DFT results

substrate-free HfO₂ film with a thickness of 6 cation layers, cut parallel to the (001) plane of the polar Pca21 crystal, bulk P ∥ c, 1×2 cell, 2 × [OH⁻(ads) on the +P face, H⁺(ads) on the −P face] + 2 Sm_Hf + 1 V_O per 52 Å² cell, central layers doped / r2SCAN+rVV10 (remark: not checked against measurements; the doped film is only metastable) / mean Δ bond vector, doped vs undoped, cation layer 1 from the positive end of the polarization: 0.03 angstrom / mean Δ bond vector, doped vs undoped, cation layer 2 from the positive end of the polarization: 0.05 angstrom / mean Δ bond vector, doped vs undoped, cation layer 3 from the positive end of the polarization: 0.18 angstrom / mean Δ bond vector, doped vs undoped, cation layer 4 from the positive end of the polarization: 0.39 angstrom / mean Δ bond vector, doped vs undoped, cation layer 5 from the positive end of the polarization: 0.52 angstrom / mean Δ bond vector, doped vs undoped, cation layer 6 from the positive end of the polarization: 0.49 angstrom